Q: What does r²SCAN+rVV10 give for a free-standing (110) film of 6 cation layers cut from tetragonal (P42/nmc) HfO2 (indexed on a 3.6 × 3.6 × 5.2 Å cell, with 2 HCl taken up on each face per 26 Å² cell) (remark: not checked against measurements; it may have no barrier to the lower form; only metastable)?
A: The mean bond length of Cl bound to 1 cation (at the surface) is 2.46 Å, the mean Bader charge of Cl bound to 1 cation (at the surface) is -0.66 e, the mean bond length of O bound to 4 cations (at the surface) is 2.20 Å, the mean Bader charge of O bound to 4 cations (at the surface) is -1.33 e, the mean bond length of OH bound to 2 cations (at the surface) is 2.11 Å and the mean Bader charge of OH bound to 2 cations (at the surface) is -0.66 e.

Task: estimate the r²SCAN+rVV10 result for a free-standing (110) film of 8 cation layers cut from monoclinic (P21/c) ZrO2 (with 1 HCl taken up on each face per 39 Å² cell) (remark: not checked against measurements).
Answer: mean bond length of Cl bound to 1 cation (at the surface) 2.46 Å, mean Bader charge of Cl bound to 1 cation (at the surface) -0.69 e, mean bond length of O bound to 3 cations (at the surface) 2.10 Å, mean Bader charge of O bound to 3 cations (at the surface) -1.30 e, mean bond length of OH bound to 2 cations (at the surface) 2.16 Å and mean Bader charge of OH bound to 2 cations (at the surface) -0.69 e

Task: estimate the r²SCAN+rVV10 result for a freestanding (-101)-oriented monoclinic Hf0.5Zr0.5O2 (P21/c) thin film with a thickness of 8 cation layers (interleaved Hf and Zr planes, top and bottom surfaces each with 1 HCl adsorbed per 35 Å² cell) (remark: not checked against measurements).
Answer: mean bond length of Cl bound to 1 cation (at the surface) 2.39 Å, mean Bader charge of Cl bound to 1 cation (at the surface) -0.67 e, mean bond length of O bound to 3 cations (at the surface) 2.10 Å, mean Bader charge of O bound to 3 cations (at the surface) -1.30 e, mean bond length of OH bound to 2 cations (at the surface) 2.18 Å and mean Bader charge of OH bound to 2 cations (at the surface) -0.68 e